DFT results

Pca2_1 Hf0.5Zr0.5O2 (101) slab in vacuum (8 cation layers), P ∥ c, alt. Hf/Zr planes, F⁻ ads. on (+) face, H⁺ ads. on (−) face, 1 each per 37 Å² / r2SCAN+rVV10 (remark: not checked against measurements) / layer-averaged cation Bader charge (cation layer 1, numbered from the positive face of the polarisation): 2.62 e / layer-averaged cation Bader charge (cation layer 2, numbered from the positive face of the polarisation): 2.66 e / layer-averaged cation Bader charge (cation layer 3, numbered from the positive face of the polarisation): 2.67 e / layer-averaged cation Bader charge (cation layer 4, numbered from the positive face of the polarisation): 2.67 e / layer-averaged cation Bader charge (cation layer 5, numbered from the positive face of the polarisation): 2.67 e / layer-averaged cation Bader charge (cation layer 6, numbered from the positive face of the polarisation): 2.67 e
polar orthorhombic (Pca21) ZrO2 with Ca on 3.12% of the cation sites and Nb on 6.25% of the cation sites, 0 GPa, Zr29Nb2CaO64 quasirandom supercell, single configuration / r2SCAN+rVV10 / average volume per cation: 33.87 Å³ / mean polar shift of the anions from ideal fluorite positions: 0.289 Å
protonolysis reaction BF3(g) + HCl(g) → BClF2(g) + HF(g) / transition-state theory with Eckart tunneling on ωB97M-V//ωB97X-D3(BJ) (remark: this method missed its lab check on rates) / log10 rate constant (cm3 molecule-1 s-1, 100 °C, high-P limit): -28.4 / log10 rate constant (cm3 molecule-1 s-1, 200 °C, high-P limit): -25.1 / log10 rate constant (cm3 molecule-1 s-1, 300 °C, high-P limit): -22.9 / log10 rate constant (cm3 molecule-1 s-1, 400 °C, high-P limit): -21.3
amorphous HfO2 with 6.7 OH per nm², F atom (bonded to B, and to Hf of the surface) of intact adsorbed BF3, coverage 0.84 per nm² / r2SCAN ΔSCF on r2SCAN+rVV10 geometries (remark: not checked against measurements; one small patch, and a learned potential made the glass; a bond of the surface opens) / F 1s CLS vs. B-bonded F in gas-phase BF3: -4.10 eV / initial-state contribution to the fluorine 1s chemical shift from fluorine bonded to boron in BF3 vapour: -1.79 eV / F 1s final-state shift (screening part only) vs. B-bonded F in BF3(g): -2.31 eV
amorphous ternary oxide containing indium and zinc in a mole ratio of 1 to 2, Zn atom (neighbours O at 1.98, 1.99, 2.03, 2.07 and 2.20 Å; nearest metal Zn at 2.78 Å; 4.38 Å from the defect) at interstitial H (charge 0; as H on metal; nearest metals Zn at 1.7 Å, Zn at 1.8 Å, Zn at 2.5 Å, Zn at 3.1 Å and In at 3.3 Å) / LAK on r2SCAN geometries (remark: a learned potential made the glass; the structure isn't a minimum in HSE06; the isotropic part lacks core polarization; this form is never the stable one in HSE06) / zinc-67 isotropic hyperfine constant: -11.2 MHz / principal ⁶⁷Zn HFCC (smallest in magnitude): -6.5 MHz / intermediate-magnitude ⁶⁷Zn A-tensor principal component: -10.8 MHz / largest-magnitude principal value of the ⁶⁷Zn hyperfine tensor: -16.4 MHz
dehydrogenation of N2H4* to NH2NH* by adsorbed N,N'-dimethylacetamidinate to form the adsorbed amidine on Cu(111), HMe-amd: N,N'-dimethylacetamidine, Me-amd: N,N'-dimethylacetamidinate / optB88-vdW//rev-vdW-DF2 (remark: not checked against measurements) / reaction energy at infinite separation of the adsorbed species: 0.07 eV
SiHMe3 adsorbed on a free sheet of graphene, 0.77 intact molecules per nm² / r2SCAN+rVV10 / net Bader charge of the adsorbate: -0.01 e / work function change upon adsorption: 0.20 eV
substitutional Ti on one Si site 0.6 Å below the Si-terminated C54-TiSi2(111) surface, c > b > a cell setting / rev-vdW-DF2 (remark: this method missed its lab check on pure metals; the clean surface is partly reconstructed) / E_sub (Ti replacing Si, solid Ti and Si as references): 1.26 eV / seg. energy (ref. like site at depth 4.4 Å, negative favors this site): 0.48 eV
elemental silicon (Fd-3m), stretched equally in all directions within (110), thickness unconstrained / r2SCAN / true stress averaged over the two in-plane directions at ε_biax = 12%: 17.3 GPa / true stress averaged over the two in-plane directions at ε_biax = 14%: 18.2 GPa / true stress averaged over the two in-plane directions at ε_biax = 16%: 18.6 GPa / true stress averaged over the two in-plane directions at ε_biax = 18%: 18.7 GPa / true stress averaged over the two in-plane directions at ε_biax = 20%: 18.5 GPa / true stress averaged over the two in-plane directions at ε_biax = 22%: 17.9 GPa
gas-phase dissociative ionization e⁻ + n-C5H12 → CH3CH2CHCH2CH3 + H⁺ + 2 e⁻, parent molecule: pentane / ωB97M-V//ωB97X-D3(BJ) / 0 K thermochemical threshold energy: 17.61 eV
amorphous In-Ga oxide (In:Ga = 2:1), O atom (bonded to 1 In and 2 Ga at 1.86 to 2.15 Å), defect-free, quenched sample 1 / HSE06 on r2SCAN geometries (remark: such values missed their lab check; a learned potential made the glass) / ¹⁷O C_Q: 5.72 MHz
gas-phase reaction Al(CH3CH(CH2)CH3)F2 → Al(CH3)F2 + CH3CHCH2 / ωB97M(2)//PBE0-D3(BJ) (remark: the same calculation in ωB97M-V missed its lab check on main-group barriers) / activation enthalpy at 298 K (one step): 162.0 kJ mol⁻¹